According to scalar-relativistic CCSD(T), an isolated Os⁰–Ir⁰ atom pair (lowest potential curve found, separated-atom asymptote set to zero) (remark: not checked against measurements) has an interaction energy at a separation of 0.45 Å of 7683.2 eV, an interaction energy at a separation of 0.5 Å of 5382.3 eV and an interaction energy at a separation of 1 Å of 301.5 eV.

At the r²SCAN on r²SCAN+rVV10 geometries level, a Cl atom (in Cl4W; bonded to W, and to Ru of the surface) of reacted WCl6 (split into Cl4W (on O and Ru) and 2 × Cl (on Ru)) on Ru(0001) slab with an ordered (2×2) overlayer of O adatoms in threefold hcp positions (¼ monolayer) (adsorbed at an areal density of 0.99/nm²) (remark: other products may be lower) shows a Bader atomic charge q(Cl) in the electronic ground state of -0.44 e, a QTAIM charge of Cl in the presence of the core hole, including the hole's charge of 0.01 e and a Bader electrons gained by the adsorbate upon core-hole creation (overestimates the charge transfer) of 0.76.

According to DD-PBE0 on HSE06 geometries, Zr on Hf's site next to a vacancy of O in HfO2 [Pca21] (charge +1, spin 1/2, on the O site with 3 Hf at a mean 2.10 Å, about C1 symmetry, nucleus: O with 4 Hf at 2.09 to 2.34 Å, 4.46 Å from the atom with the most spin) (remark: the electron may be partly the host's own) has an isotropic hyperfine interaction with the oxygen-17 nucleus of -12.8 MHz, an axial component of the ¹⁷O hyperfine tensor, (A∥ − A_iso)/2 of -4.06 MHz and a N↑ − N↓ in the atom's Voronoi cell of 0.064 electrons.

At the r²SCAN with HSE06 band edges level, ruthenium in an interstitial position in ordered Mg0.25Zn0.75Se [P-43m] (ordered alloy) (remark: a lower state may be missing) shows a ZPL position for electron capture by a center of charge +2 of 1.56 eV, a relaxation energy for electron capture in charge state +2 of 0.43 eV, an average phonon energy for electron capture in charge state +2 of 20 meV, a lower-bound estimate of the Huang–Rhys parameter S for electron trapping in charge state +2 of 21.6, a classical barrier for nonradiative electron capture in the +2 charge state of 0.73 eV and an emission FWHM at room temperature for electron capture in charge state +2 of 0.36 eV.

According to rev-vdW-DF2, the dissociation of adsorbed NH3 to adsorbed NH2 and H on Mo(110) with 2.3 preadsorbed acetylacetonate ligands per nm² (1.75 nm² cell, acac: acetylacetonate) (remark: this method missed its lab check on clean surfaces' barriers; the layer rearranges into a lower form than its reference; the layer has a lower arrangement that the search missed) has a reverse activation barrier from the separately adsorbed products of 1.49 eV.

According to r²SCAN-D4//ωB97X-D3(BJ), the gas-phase dissociative electron attachment e⁻ + CuF(hfac) → CuF⁻ + hfac (hfac: hexafluoroacetylacetonato) (remark: not checked against measurements) has a 0 K thermochemical limit for the reaction of 2.18 eV.

At the PBEsol level, the band of the S-H stretch of hydrogen-bonded SH2 bonded to Zn (the higher in wavenumber of 2 such; one mode per cell) at the reacting site after the step S-H* + MoO2Cl2 → S-MoO2Cl* + HCl on zinc-blende ZnS(110), with one H2S for each top Zn, a third of them split into SH and H (1.2 nm² cell) (remark: the product may have lower forms) shows a mean bond length ⟨r⟩ of the stretching bonds of 1.391 angstrom.

At the r2SCAN level, v_La-mediated Ca_La diffusion in hexagonal lanthanum sesquioxide (path: the lowest for long-range travel within one plane, charge -4) (remark: the pair may not be bound; a rival form or path lies close; not checked against measurements) shows a diffusion barrier at -1.5% volume change under isotropic (hydrostatic) strain of 1.845 eV, a diffusion barrier at +1.5% volume change under isotropic (hydrostatic) strain of 1.630 eV, a diffusion barrier at -2% equibiaxial strain in the (001) plane of 1.913 eV, a diffusion barrier at +2% equibiaxial strain in the (001) plane of 1.553 eV, an Em under [100] uniaxial stress at -1% strain (most favourable orientation) of 1.614 eV and an Em under [100] uniaxial stress at +1% strain (most favourable orientation) of 1.648 eV.

At the PBEsol ΔSCF on r²SCAN+rVV10 geometries level, a surface Al atom (bonded to 5 O; 2.4 Å below the adsorbate-free surface's top heavy atom; one of 2 alike) beside intact adsorbed pyridine on bare amorphous Al2O3 (coverage 0.90 per nm²) (remark: one small patch, and a learned potential made the glass; a bond of the surface opens) shows an Al 2p3/2 binding energy shift relative to the substrate peak of 0.13 eV.

According to PBEsol ΔSCF on HSE06 geometries, a Si atom (bonded to 4 C at 1.79 to 1.90 Å; bonded to the added C; 5.8 Å into the 4H-SiC from the interface at the Si face (0001) of 4H-SiC) at interstitial C (charge 0; spin moment 2 μB; 6.8 Å into the 4H-SiC from the interface at the Si face (0001) of 4H-SiC) in a stack of SiO2 on the polar faces of 4H-SiC (remark: atoms' shifts narrowly missed their lab check; one small model of the interface; the frozen core made Si's shifts 12% too large in test molecules) has a ΔE_init(Si 2p) relative to the mean binding energy inside defect-free 4H-SiC of -0.19 eV and a Si 2p binding energy shift due to final-state effects, relative to the average inside the 4H-SiC with the defect absent of -0.06 eV.

According to ωB97M-V//r²SCAN+rVV10, the reaction O-H* + AlMe3 → O-AlMe2* + CH4 (first ligand exchange) on hydroxylated wz-ZnO ((10-10)) with surface densities of 3.0 terminal OH, 3.0 bridging OH and 3.0 H2O per nm² (surface supercell of 1.34 nm²) (remark: r2SCAN+rVV10 missed its lab check on barriers) has a ΔE‡ (from the adsorbed state) of 0.68 eV, a ΔETS with reactants at infinite separation as reference of -0.90 eV and a reverse activation energy from the adsorbed products of 2.44 eV.

At the r²SCAN+rVV10 level, monoclinic (P21/c) HfO2 with Se on 1.56% of the anion sites (stress-free, Hf32O63Se cell) (remark: not checked against measurements) shows a calculated energy gap (counting any defect levels) of 3.48 eV.

At the LAK on r²SCAN geometries level, an In atom (bonded to 5 O; 3.02 Å from the defect) at interstitial H (charge -1; as H on metal; nearest metals Zn at 1.7 Å, In at 2.1 Å, In at 3.0 Å, Zn at 3.3 Å and In at 3.9 Å) in amorphous In-Zn oxide (In:Zn = 2:1) (remark: such values missed their lab check, which had only other elements; a learned potential made the glass; usually not the lowest form at this charge) shows a quadrupole coupling constant C_Q of ¹¹⁵In of 268 MHz.

At the HSE06 on r²SCAN+rVV10 geometries level, polar o-ZrO2 co-doped on the cation sublattice with Ca (3.12%) and Nb (6.25%) (fully relaxed at zero stress, one Zr29Nb2CaO64 special quasirandom structure, uniform switching path that exchanges the polar and spacer layers) (remark: not checked against measurements; the band's highest image may be no saddle; may be too low, as this method's own top may lie elsewhere; another path to the same state is lower) shows a barrier height for polarization switching of 33.1 meV per formula unit.

According to r²SCAN+rVV10//rev-vdW-DF2, the reaction SiH2Cl2* → SiH2Cl* + Cl* on Si-terminated IrSi(011) (axes b < a < c) precovered with 7.6 Si per nm² (1.57 nm² cell) (remark: not checked against measurements; the surface itself rearranges) has a reaction energy for separately adsorbed reactants and products of -1.16 eV.

At the binary-encounter-Bethe (BEB) theory on G0W0 levels//ωB97X-D3(BJ) level, gaseous CHF2Cl (name: chlorodifluoromethane) (remark: not checked against measurements) shows an electron energy at which the ionization cross section peaks of 94 eV.

At the r2SCAN level, an oxygen-on-phosphorus substitution paired with antisite phosphorus on the indium sublattice in zinc-blende indium monophosphide [F-43m] (charge +1, C3v symmetry, local vibrational mode: the 3rd highest of 7 found about its light atoms) (remark: further local modes may be missing) shows a ν_harm of 370 1/cm and a harmonic wavenumber for a supercell of 64 lattice sites with single-k-point sampling of 373 1/cm.

At the r²SCAN with a full core hole level, an O atom (of a hydroxyl; neighbours Zn at 2.05 Å (which has 4 O), In at 2.22 Å (5 O), In at 2.25 Å (6 O); H at 0.966 Å; 0.97 Å from the defect) at interstitial H (charge +1; as a hydroxyl; nearest metals Zn at 2.5 Å, In at 2.8 Å, In at 2.8 Å, Ga at 3.0 Å and In at 3.1 Å) in melt-quenched amorphous InGaZnO4 (quench rate 270 K/ps) (spectrum broadened by 1 eV, photon energies calibrated using the experimental ZnO peak) (remark: not checked against measurements; a learned potential made the glass) shows an O K-edge absorption intensity at the top of peak 1 of 2 (as a cross section) of 1.29 Mb and an oxygen K-edge photoabsorption cross section at peak 2 of 2 of 0.67 Mb.

At the r2SCAN level, a Ga atom (bonded to 4 O; 2.94 Å from the defect) at an O vacancy holding two H (charge +2; as one H on metal and a hydroxyl; the missing O was bonded to 3 Ga; nearest metals Ga at 1.8 Å, Ga at 1.9 Å, Ga at 2.3 Å, Ga at 3.0 Å and Ga at 3.7 Å) in Ga2O3 with an amorphous structure (remark: not checked against measurements; a learned potential made the glass; without the cell's charged background, about 0.2 eV higher per unit of positive charge; with the core hole its sign may differ) shows an initial-state chemical shift of the Ga 1s binding energy from its mean in the defect-free film of 0.41 eV and a Ga 1s BE shift (initial state only, same atom, defective minus pristine) of 0.49 eV.

According to r²SCAN+rVV10, the band of the rock of CH3 bonded to Si (mixed with the antisymmetric Si-C stretch of CH3 bonded to Si; the 3rd highest in wavenumber of 3 such; 2 modes per cell) at the reacting site before the step O-SiMe3* + AlMe2(OiPr) → O-AlMe(OiPr)* + SiMe4 (earlier: SiMe3(NMe2) binds at O-H and loses NMe2 as HNMe2) on (101) surface of α-cristobalite SiO2 with 4.9 Q³ silanols/nm² (simulation cell of 1.6 nm²) has a relative weight of the specified vibration in the band of 69 %.

At the r²SCAN on r²SCAN+rVV10 geometries level, the reaction Se-Se + H2 → Se-H + H-Se of one molecule with one Se-Se bond in amorphous-phase GeSe2 (at one typical 2.35 Å bond, attacked Se bonded to 1 Se and 1 Ge, leaving Se bonded to 1 Se and 1 Ge at 94° to the bond) (remark: not checked against measurements; a learned potential made the glass) shows an encounter complex energy relative to the infinitely separated molecule and glass of -0.03 eV.

At the PBE0-D3(BJ)/SMD//B3LYP-D4 level, the water-induced splitting of the Si–N linkage of SiF3-NHSi(OH)3 (a molecular model of silicon nitride) in aqueous media (associative pathway in pure water, 3 extra explicit H2O) (remark: this method missed its lab check; the change with temperature is unreliable; ωB97M-V's Si-N barriers are far below those from measured etch rates) shows a log10 of the Eyring rate constant per bond (s⁻¹) in pure water at 80 °C of 9.1 and a log10 of the Eyring rate constant per bond (s⁻¹) in pure water at 160 °C of 8.3.

At the r²SCAN ΔSCF on HSE06 geometries level, the mean line of the regular Hf atoms inside the amorphous HfO2 in a stack of La-doped HfO2/SiO2 on Si(001) (remark: one small model of the interface) shows a difference of the Hf 4f binding energy from that of gaseous HfF4 (the solid's counted from the valence band maximum of Si, and the gas's from the vacuum level) of -8.71 eV.

According to PBEsol on HSE06 geometries, a Ge dangling bond (backed by three Si) (charge 0; spin moment 1 μB; 0.6 Å into the Si0.75Ge0.25 from the interface; nearest its centre are Ge at 0.0 Å, Si at 2.3 Å and Si at 2.4 Å) in a stack of SiO2 on relaxed Si0.75Ge0.25(001) (remark: atoms' shifts narrowly missed their lab check; one small model of the interface; the alloy is an ordered stand-in) has a defect-induced Ge 2p core-level binding-energy shift without final-state effects, for an individual atom 0.0 Å from the defect centre of 0.03 eV, a defect-induced Si 2p core-level binding-energy shift without final-state effects, for an individual atom 2.3 Å from the defect centre of 0.01 eV, a change in Si 2p binding energy on introducing the defect (initial-state model, 2-atom average at 2.4 Å from the defect centre) of -0.01 eV, a defect-induced O 1s core-level binding-energy shift without final-state effects, for an individual atom 3.0 Å from the defect centre of 0.04 eV, a change in O 1s binding energy on introducing the defect (initial-state model, 2-atom average at 3.3 Å from the defect centre) of 0.01 eV and a defect-induced O 1s core-level binding-energy shift without final-state effects, for an individual atom 3.6 Å from the defect centre of 0.00 eV.

According to HSE06, Zn replacing Hf near the interface of an amorphous HfO2 layer on amorphous InGa3Zn2O8 (d = 1.3 Å from interface 2 into a-HfO2, local coordination 6 × O) (remark: one site in one model; this method missed its lab check) has an isotropic hyperfine coupling constant A_iso of the 17O nucleus with the most spin density, charge state 0 of -23.0 MHz.

According to optB88-vdW//rev-vdW-DF2, the reaction Ir(MeCp)(cod)* → Ir(cyclo[C(CH2)CHCHCHCH])(cod)* + H* on Ir(111) precovered with 5.6 CO per nm² (1.61 nm² cell, cod: 1,5-cyclooctadiene) (remark: the same calculation in rev-vdW-DF2 missed its lab check on clean surfaces' barriers; any barrier to entering the layer is left out) has a transition-state energy relative to the gas-phase reactant of -0.47 eV.

According to r2SCAN, Al on Ga's site at the Ga core of the 30° Shockley partial in GaAs [F-43m] (Burgers vector 1/6⟨112⟩, line along ⟨110⟩, glide plane (111), core structure: glide set, with its core atoms paired along the line, one defect per 16.0 Å of line) (remark: this method missed its lab check in Si) has an Eb to the dislocation (Eb > 0 attractive), EF − E_VBM = 0.18 eV of 0.05 eV and an Eb to the dislocation (Eb > 0 attractive), EF − E_VBM = 0.88 eV of 0.04 eV.

At the HSE06 level, a fluorine-on-oxygen substitution paired with a magnesium-on-titanium substitution in rutile titanium(IV) oxide (charge 0, spin 1/2, about C1 symmetry, nucleus: O with 1 Mg at 2.06 Å and 2 Ti at 2.06 to 2.11 Å, with the most spin) (remark: this charge is never the stable one) shows a smallest-magnitude principal value of the ¹⁷O hyperfine tensor of 80.3 MHz, a ¹⁷O HFC principal value Aii (second largest in magnitude) of 81.7 MHz, a ¹⁷O principal hyperfine coupling constant (largest in magnitude) of -309 MHz and a core contribution to the ¹⁷O Fermi contact term of 111 MHz.

According to binary-encounter-Bethe (BEB) theory on G0W0 levels//ωB97X-D3(BJ), gaseous NBr (name: nitrogen monobromide) (remark: not checked against measurements) has an electron-impact TICS at 12 eV of 0.121 Å², an electron-impact TICS at 15 eV of 0.752 Å², an electron-impact TICS at 20 eV of 2.10 Å², an electron-impact TICS at 30 eV of 3.89 Å², an electron-impact TICS at 50 eV of 5.34 Å² and an electron-impact TICS at 70 eV of 5.62 Å².

At the rev-vdW-DF2 level, the reaction Al(CH3)ClF* → Al(CH3)F* + Cl* on Al/Ru-terminated RuAl(110) (remark: this method puts whole depositions too far uphill) shows a reaction energy for separately adsorbed reactants and products of 0.01 eV.

According to HSE06 on r²SCAN geometries, an O atom (bonded to 2 Ga and 1 Zn; 3.34 Å from the defect) at interstitial H (charge -1; as a hydroxyl; nearest metals Zn at 2.4 Å, Ga at 2.5 Å, Ga at 2.6 Å, Zn at 2.7 Å and Ga at 3.0 Å) in amorphous gallium zinc oxide with an atomic Ga:Zn ratio of 1:1 (remark: such values missed their lab check; a learned potential made the glass; metals trap two of the electrons; includes a lasting rearrangement of the glass) has a ¹⁷O quadrupole coupling constant (C_Q) of 4.66 MHz.

According to RPBE//rev-vdW-DF2, the elementary step cyclo[CCCCHCHCH]* → cyclo[CCCCCHCH]* + H* on the Si/Ti-terminated Ti5Si3(0001) surface (remark: not checked against measurements; the program warned about an electronic state) has a reaction energy for separately adsorbed reactants and products of 0.40 eV.